Computed values

Task: estimate the hybrid DFT (HSE06) result for gallium substituting for indium (GaIn) (site 1 of 4) in a sheet of ordered InSe$_{0.75}$S$_{0.25}$ (25% Ga-doped).
Answer: computed largest spacing between adjacent energy levels near the Fermi level 2.347 eV and computed E$_{LUMO}$ − E$_{HOMO}$ 2.347 eV

Task: estimate the TPSS result for a neutral silicon vacancy defect (VSi) (site 7 of 8) in SnSi$_{8}$C (space group Cm) (30-atom supercell, elemental reference states) (remark: doubtful: it includes the strain energy of another functional's geometry).
Answer: formation energy E$_{f}$ 0.79 eV

Q: What does r²SCAN+D3(BJ) give for tin substituting for zirconium (SnZr) (next to 6 Te) in Zr$_{3}$Se$_{2}$Te$_{4}$ (space group P$\bar{3}$m1) (site fraction 1/12)?
A: The substitution energy E$_{sub}$ is 3.36 eV.

Task: estimate the DFT (r2SCAN) result for NbTa$_{2}$Se$_{12}$I (space group P$\bar{4}$2$_{1}$c) (remark: doubtful: the cells may differ in a second way, such as a distortion that only some of them made, so their differences needn't come from the stated change).
Answer: mixing energy relative to Nb$_{3}$Se$_{12}$I and Ta$_{3}$Se$_{12}$I in the P4/mnc structure -5.158 meV/atom

Q: What does DFT (PBEsol) give for Mn$_{3}$CrMo$_{2}$ (space group R$\bar{3}$m)?
A: The N(E) within ~0.4 eV of E$_{F}$ is 1.330 states/eV per atom.

Q: What does rev-vdW-DF2 give for selenium substituting for sulfur (SeS) (next to 1 Mo and 2 W) in a sheet of ordered W$_{0.5}$Mo$_{0.5}$STe (site fraction 1/12) (remark: doubtful)?
A: The electron affinity (EA) is 3.55 eV.

Task: estimate the DFT (r2SCAN) result for a neutral nitrogen self-interstitial ($\mathrm{N_{i}}$) in AlSc$_{6}$N$_{7}$ (space group R$\bar{3}$) (28-atom supercell, elemental reference states).
Answer: formation energy E$_{f}$ 3.16 eV

Q: What does MS0 give for Pt$_{4}$ScCa$_{2}$Si$_{3}$ (space group C222) (remark: doubtful: the average over energy may be far from the value at the Fermi level itself, and can even change the other way)?
A: The N(E) within ~0.4 eV of E$_{F}$ is 0.524 states/eV per atom.

Q: What does r²SCAN+D3(BJ) give for strontium substituting for lanthanum (SrLa) in Y$_{3}$LaO$_{6}$ (space group R3) (site fraction 1/4)?
A: The total magnetization of the cell is 1 μ_B and the highest spin magnetic moment among all atomic sites is 0.082 μ_B.

Task: estimate the DFT (LDA) result for the (110) surface plane of GaMn$_{2}$W (space group Fm$\bar{3}$m) (film 8.3 angstroms in thickness) (remark: doubtful: it includes the strain energy of another functional's geometry).
Answer: surface formation energy 2.82 J/m^2

Task: estimate the DFT (r2SCAN) result for MnCo3Al2 (space group P4/mmm).
Answer: speed of sound (shear waves, polycrystal) 4.233 km/s and Θ$_{D}$ (elastic) 617.5 K

Task: estimate the DFT (PBEsol) result for RhAsP (space group P2$_{1}$/c).
Answer: conduction-band effective mass 0.39 m_0

Task: estimate the hybrid DFT (HSE06) result for the (11$\bar{2}$0) surface plane of Au$_{2}$TlKTe$_{2}$ (space group P$\bar{3}$m1) (film 11.6 angstroms in thickness) (remark: doubtful: it includes the strain energy of another functional's geometry).
Answer: surface formation energy 0.21 J/m^2

Q: What does hybrid DFT (HSE06) give for a neutral lithium interstitial defect ($\mathrm{Li_{i}}$) in AuRb$_{2}$Cl (space group R$\bar{3}$m) (28-atom simulation cell)?
A: The computed largest spacing between adjacent energy levels near the Fermi level is 3.087 eV and the computed E$_{LUMO}$ − E$_{HOMO}$ is 0.000 eV.

Task: estimate the DFT (PBEsol) result for MoV$_{6}$Si (space group Pm$\bar{3}$).
Answer: N(E) within ~0.4 eV of E$_{F}$ 0.965 states/eV per atom

Task: estimate the DFT (r2SCAN) result for the (10$\bar{1}$0) surface plane of Mo$_{7}$Ta (space group R$\bar{3}$m) (film 6.4 angstroms in thickness).
Answer: N(E) within ~0.2 eV of E$_{F}$ 0.891 states/eV per atom

Task: estimate the PET-OMat-S (machine-learned potential) result for a neutral gallium vacancy defect (VGa) (site 1 of 3) in Ga$_{4}$Ni$_{3}$CoY$_{2}$ (space group P$\bar{4}$m2) (30-atom supercell, elemental reference states).
Answer: formation energy E$_{f}$ 1.49 eV

Q: What does DFT (r2SCAN) give for a neutral barium vacancy defect (VBa) (site 1 of 2) in TiNb$_{2}$Ba$_{3}$O$_{9}$ (space group P$\bar{3}$m1) (30-atom simulation cell)?
A: The average outward displacement of the defect's nearest neighbors is 0.019 Å and the maximum host-atom displacement is 0.207 Å.

Q: What does mTASK give for the (001) surface of BaIn (space group Cmcm) (8.2 Å film)?
A: The workfunction is 1.77 eV.

Task: estimate the DFT (r2SCAN) result for the (101) surface plane of RuBaP (space group P4/nmm) (film 14.9 angstroms in thickness).
Answer: workfunction 3.15 eV

Task: estimate the DFT (r2SCAN) result for lithium substituting for copper (LiCu) in Al$_{4}$CuPd$_{3}$La$_{2}$ (space group P$\bar{4}$m2) (site fraction 1/4).
Answer: substitution energy E$_{sub}$ 0.23 eV

Task: estimate the DFT (PBEsol) result for La substituting for Sr in SrCuW2O8 (space group P-1) (1 in 4) (remark: doubtful: two programs disagree under PBEsol).
Answer: total magnetization of the cell 3 μ_B

Q: What does r²SCAN+D3(BJ) give for a sheet of TaTe2 (space group P-6m2) (1 layer)?
A: The average nearest-neighbour interatomic distance is 2.797 Å, the thickness between the outermost atoms is 3.622 Å and the lattice parameter a is 3.693 Å.

Q: What does AM05 give for a neutral strontium vacancy defect (VSr) in BiAuSr (space group F$\bar{4}$3m) (24-atom simulation cell)?
A: The N(E) within ~0.4 eV of E$_{F}$ is 0.413 states/eV per atom.

Task: estimate the rMS-RPBEl result for Zr2TaMoC4 (space group P2/m).
Answer: N(E) within ~0.4 eV of E$_{F}$ 0.321 states/eV per atom

Task: estimate the r²SCAN+SOC result for C54 TiSi2 (space group Fddd).
Answer: N(E) within ~0.4 eV of E$_{F}$ 0.345 states/eV per atom

Q: What does hybrid DFT (HSE06) give for lead substituting for aluminum (PbAl) in AlRh$_{3}$ (space group I4/mmm) (site fraction 1/8)?
A: The N(E) within ~0.4 eV of E$_{F}$ is 0.496 states/eV per atom.

Task: estimate the DFT (PBEsol) result for a sheet of MgSnGe2O6 (space group R3) (3 layers).
Answer: computed minimum direct band gap 3.039 eV

Q: What does HSE06+D3(BJ) give for fluorine substituting for oxygen (FO) in BaP$_{2}$O$_{4}$H$_{4}$ (space group Ccce) (site fraction 1/16)?
A: The computed E$_{LUMO}$ − E$_{HOMO}$ is 2.788 eV, the total magnetization of the cell is 1 μ_B and the highest spin magnetic moment among all atomic sites is 0.145 μ_B.

Task: estimate the PBEsol+DMFT result for the (10-10) surface of Sc2FeCo3 (space group P63/mmc) (4.2 Å film).
Answer: computed band-gap energy 0.00 eV

Task: estimate the hybrid DFT (HSE06) result for silver substituting for ruthenium (AgRu) in Ru$_{2}$B$_{3}$ (space group P6$_{3}$/mmc) (site fraction 1/16).
Answer: N(E) within ~0.4 eV of E$_{F}$ 0.157 states/eV per atom

Q: What does DFT (PBEsol) give for HgCu$_{2}$SiO$_{4}$ (space group Pmn2$_{1}$)?
A: The V/N is 11.9 A^3/atom.